Calculated properties

MgZnMo4O8 (space group F-43m) / r²SCAN+U / atomic volume: 12.1 A^3/atom
ordered Zr0.5Ti0.5N(10-14) surface (space group R-3m), sites: 2 / RPA, on RPBE's structures / RPA adsorption energy of CO: -0.54 eV
Sc3ZrGaSi2Te (space group Cmcm) / r²SCAN+rVV10 / magnetic moment: 0.00 μ_B/atom
Pb2Sc5Ti2N6 (space group P63/mmc), (0001) surface / r²SCAN+rVV10 / surface formation energy: 0.43 J/m^2
B19 WIr (space group Pmma), dilute solid solution of copper / DFT-r2SCAN / enthalpy of dissolution per Cu atom: 0.76 eV / solution energy of Cu at the solubility limit: 0.76 eV / relaxation volume of the Cu solute: -1.9 Å³ / heat of solution at saturation minus that from the element: 0.00 eV
LuHf2Ta4N8 (space group P2/m) / DFT-r2SCAN / modulus of rigidity (G): 164 GPa / Young's modulus E: 402 GPa
ZrSe2S (space group P21/m) / optB86b-vdW / ρ: 5.19 g/cc / E_hull (compound itself excluded from the hull): -14 meV/atom
Ga13Sb12Se13 (space group P3) / r²SCAN+D4 / formation energy from the elements: -0.42 eV atom⁻¹